DFT results

Crystal  Space group  Theory  Remark  Result
Yb5(PO4)3(OH)  P63  HSE06  -  calculated VBM–CBM gap 2.1 eV
Zr4SnB2N2(0001) surface  P-6m2, hexagonal  r2SCAN  -  surface energy γ 1.7 J/m²
Ba3CoO5 (barium cobalt oxide)  P4/ncc, tetragonal  r²SCAN+rVV10  -  largest local moment 2.92 μ_B; magnetization 0.00 T; magnetic energy difference ΔE = E_other − E_FM (lowest-energy other order) -2 meV per magnetic atom
YSn2O3Cl  P4/nmm, tetragonal  r²SCAN+rVV10  -  ΔE_f -2.3 eV/atom
K2PdSb2 (potassium palladium antimonide)  Cmcm, orthorhombic  r²SCAN+rVV10  -  atomic volume 34 Å^3/atom
Cu2MoTe4 (copper molybdenum telluride)  I-42m, tetragonal  HSE06  -  calculated VBM–CBM gap 0.9 eV
intermetallic Ru2PtAl4(001) surface  I4/mmm, tetragonal  r2SCAN  -  surface energy γ 1.6 J/m²
ScTi2W2NiCu3  I4mm, tetragonal  r2SCAN  -  magnetic moment 0.0 μB per atom
intermetallic NaLu6Pt7(10-10) surface  R-3, rhombohedral  r2SCAN  -  surface energy γ 1.2 J/m²
marcasite-type RuP2(101) surface  -  r2SCAN  on (101), nearest to P and Ru  r2SCAN H2(g) dissociative chemisorption barrier 0.52 eV; energy barrier for H2 dissociation from the molecularly adsorbed state (r²SCAN) 1.03 eV; H2 dissociation TS energy (r2SCAN) 0.52 eV
RuSi15C16  P3m1  r²SCANh  -  magnetic moment 0.0 μB per atom
AgCuAl2S4 (silver copper aluminum sulfide)  I-4, tetragonal  r2SCAN  -  magnetic moment 0.0 μB per atom